DFT results

Q: What does r2SCAN with HSE06 band edges give for the N_{Se} defect in orthorhombic CaGa2Se4 (calcium gallium selenide) in No. 70 (Wyckoff site 32h, x = 0.0, y = 0.09, z = 0.25) (remark: further charges may be stable)?
A: The zero-phonon energy for electron capture at a centre of charge 0 is 2.31 eV, the reorganisation energy λ for electron capture by a centre of charge 0 is 0.70 eV, the mean phonon energy of the q → q − 1 electron-capture transition with q = 0 is 24 meV, the lower limit on the Huang–Rhys factor for electron capture by a center of charge 0 is 29.3, the classical barrier for nonradiative electron capture in the 0 charge state is 0.92 eV and the emission peak energy for radiative electron capture in charge state 0 is 1.61 eV.

Task: estimate the r2SCAN with HSE06 band edges result for the V_{Mg} defect in trigonal BaCa2MgSi2O8 in No. 147.
Answer: zero-phonon energy for electron capture at a centre of charge -1 5.19 eV, reorganisation energy λ for electron capture by a centre of charge -1 1.62 eV, mean phonon energy of the q → q − 1 electron-capture transition with q = -1 64 meV, lower limit on the Huang–Rhys factor for electron capture by a center of charge -1 25.3, classical barrier for nonradiative electron capture in the -1 charge state 1.96 eV and emission peak energy for radiative electron capture in charge state -1 3.57 eV

Task: estimate the r2SCAN with HSE06 band edges result for the O_{i} defect in orthorhombic Y3ScO6 (yttrium scandium oxide) in No. 36.
Answer: zero-phonon energy for electron capture at a centre of charge -1 3.47 eV, reorganisation energy λ for electron capture by a centre of charge -1 1.58 eV, mean phonon energy of the q → q − 1 electron-capture transition with q = -1 61 meV, lower limit on the Huang–Rhys factor for electron capture by a center of charge -1 25.9, classical barrier for nonradiative electron capture in the -1 charge state 0.57 eV and emission peak energy for radiative electron capture in charge state -1 1.89 eV

Q: What does r2SCAN with HSE06 band edges give for the C_{O} defect in monoclinic SbO2F in No. 9 (site 4a: 0.24 0.38 0.26) (remark: further charges may be stable)?
A: The ZPL position for hole capture by a center of charge +2 is 2.11 eV, the dFC (hole capture, initial charge state +2) is 1.03 eV, the mean phonon energy Eph for capture of a hole by the +2 charge state is 50 meV, the lower-bound estimate of the Huang–Rhys parameter S for hole trapping in charge state +2 is 20.5, the classical barrier for nonradiative hole capture in charge state +2 is 0.28 eV and the free-to-bound emission peak (radiative hole capture, initial q = +2) is 1.08 eV.

Q: What does r2SCAN with HSE06 band edges give for the Ta_{Lu} defect in tetragonal LuTaO4 (lutetium tantalum oxide) in No. 88 (remark: further charges may be stable)?
A: The ZPL position for hole capture by a center of charge +1 is 4.43 eV, the dFC (hole capture, initial charge state +1) is 0.81 eV, the mean phonon energy Eph for capture of a hole by the +1 charge state is 83 meV, the lower-bound estimate of the Huang–Rhys parameter S for hole trapping in charge state +1 is 9.8, the classical barrier for nonradiative hole capture in charge state +1 is 4.03 eV and the free-to-bound emission peak (radiative hole capture, initial q = +1) is 3.62 eV.

Task: estimate the r2SCAN+rVV10 with HSE06 band edges result for the Sn_{Bi} defect in rhombohedral Bi2Se2S in No. 160 (site 3a: 0 0 0.2) (remark: further charges may be stable).
Answer: ZPL position for hole capture by a center of charge -1 0.68 eV, dFC (hole capture, initial charge state -1) 0.32 eV, mean phonon energy Eph for capture of a hole by the -1 charge state 20 meV, lower-bound estimate of the Huang–Rhys parameter S for hole trapping in charge state -1 16.2, classical barrier for nonradiative hole capture in charge state -1 0.10 eV and free-to-bound emission peak (radiative hole capture, initial q = -1) 0.36 eV

Q: What does r2SCAN+rVV10 with HSE06 band edges give for the Te_{i} defect in ZnTe (zinc telluride)?
A: The zero-phonon energy for electron capture at a centre of charge +1 is 1.97 eV, the reorganisation energy λ for electron capture by a centre of charge +1 is 0.15 eV, the mean phonon energy of the q → q − 1 electron-capture transition with q = +1 is 21 meV, the lower limit on the Huang–Rhys factor for electron capture by a center of charge +1 is 6.9, the classical barrier for nonradiative electron capture in the +1 charge state is 5.67 eV and the emission peak energy for radiative electron capture in charge state +1 is 1.82 eV.

Q: What does r2SCAN+rVV10 with HSE06 band edges give for the Sb_{i} defect in monoclinic Ca2Sb2S5 in No. 14 (remark: further charges may be stable)?
A: The ZPL position for hole capture by a center of charge +1 is 1.13 eV and the dFC (hole capture, initial charge state +1) is 0.86 eV.